[PBEsol] Co₄Ga₃Sn (P4/mmm, No. 123), under uniaxial strain of -0.75% in the [100] direction: density of states within about 0.2 eV of the Fermi level = 0.631 states/eV per atom, energy relative to the unstrained cell = 0.409 meV/atom, uniaxial stress, positive in tension = -1.407 GPa
[rVV10] C₃H₃N₃S₃ (P1̄, No. 2), at a pressure of 2 GPa: lowest optical phonon at the zone centre (negative if imaginary) = 32.05 cm⁻¹
[r2SCAN+D3(BJ)] AgC4N3 (Ima2), +1.6% biaxial strain in the (010) plane: longest distance from Ag to its first shell of neighbours = 2.244 Å, strain normal to the (010) plane = -3.087 %
[r2SCAN] C₅Cl₃MnO₅Sn (P2₁/c, No. 14), (001) plane strained biaxially by -1%: computed smallest direct gap = 3.892 eV
[PBEsol] KO₂Sm (R3̄m, No. 166), under uniaxial strain of +2.25% in the [112̄0] direction: density of states within about 0.2 eV of the Fermi level = 1.580 states/eV per atom, mean Fermi velocity = 0.517 10⁵ m/s, spin polarisation near the Fermi level = 100 %, largest spin moment on one atom = 5.034 μB, energy relative to the unstrained cell = 3.459 meV/atom, uniaxial stress, positive in tension = 3.024 GPa
[HSE06] SSeTe₂Zn₄ (P4̄m2, No. 115): computed smallest direct gap = 1.973 eV
[vdW-DF-cx] Pb2Ca2SbBiSe (I4mm): computed smallest direct gap = 0.628 eV
[r2SCAN] CuS₄W (P2/c, No. 13): shortest distance from Cu to its first shell of neighbours = 2.335 Å, longest distance from Cu to its first shell of neighbours = 2.621 Å
[vdW-DF2] Ti3ZrO (Pm-3m): Poisson's ratio (Hill average) = 0.310, longitudinal speed of sound in a polycrystal = 6.256 km/s, transverse speed of sound in a polycrystal = 3.285 km/s, elastic Debye temperature = 432.2 K
[r2SCAN] AuIO₂Sr₂ (R3̄m, No. 166), at the lattice parameters of Ba₂AuO₂I: mean distance to the nearest neighbour = 2.486 Å, mean distance from the Sr site to its 3 nearest neighbours = 2.579 Å
[SevenNet-0+D3(BJ) (machine-learned potential)] Al₂InP₃ (Imm2, No. 44): elastic Debye temperature = 368.6 K
[PBEsol] Bi₄CuPd₃Sr₂ (P4̄m2, No. 115): computed band gap = 0.00 eV
[MACE-MPA-0 (machine-learned potential)] Hf₄N₄Nb (I4/m, No. 87): bulk modulus = 248 GPa
[LDA] NaAlTe2 (I-42d): electron effective mass = 0.19 electron masses
[HSE06] Ag2ZnSnSe2Te2 (C2): computed band gap = 0.54 eV
[PBEsol] Cu2HgSnTe4 (Fmm2): volume = 29.6 Å³ per atom